First-principles data

PBEsol + Landauer transport predicts that the Σ41 (540)[001] symmetric tilt grain boundary in fcc Cu (remark: the same calculation in r2SCAN missed its lab check; a lower structure may exist; may depend on the cell's size) has an area-specific resistance of 0.0576 fΩ m², a mean electron reflection probability of 6.31 % and a G/A (Landauer) of 1.097 ×10¹⁵ S/m².
optB88-vdW//rev-vdW-DF2 gives the conversion of adsorbed CH₃OH and adsorbed fluorine into adsorbed CH₃O and adsorbed HF on Rh(111) (remark: not checked against measurements) a reaction energy with each species adsorbed separately of 0.05 eV.
transition-state theory on PBEsol with r2SCAN+rVV10's prefactor gives Ir/Ir(111), single adatom at an A-type step with alternating Ir and Al edge atoms (remark: the same calculation in r2SCAN+rVV10 missed its lab check on barriers; the adatom is metastable, as it's lower once it enters or rearranges the surface; the added element's arrangement is assumed; the prefactor is assumed, and may be tenfold off; only a scale, as the barrier is under 3 kT) a step-down rate per path via exchange with a step-edge atom at 100 °C of 1.3e+11 s⁻¹, a step-down rate per path via exchange with a step-edge atom at 250 °C of 2.9e+11 s⁻¹ and a step-down rate per path via exchange with a step-edge atom at 400 °C of 4.7e+11 s⁻¹.
HSE06 ΔSCF on r2SCAN+rVV10 geometries gives a C atom (in C4F5; bonded to 2 F and C; 1.1 Å above the adsorbate-free surface's top heavy atom) of reacted hexafluorobutadiene (split into C4F5 (on Si) and F (on Si)) on Si(100)-(2×1) with every dimer capped by one OH and one H, the OH groups aligned on one side of the row (surface concentration Γ = 0.85 nm⁻²) (remark: its lab check passed, but had no case like this; other products may be lower; less sure, as electrons probably drifted into a level that the hole pulls down) a C 1s core-electron binding energy (CEBE) from the adsorbate-free substrate's vacuum level on a scale anchored to one measured line of 293.82 eV.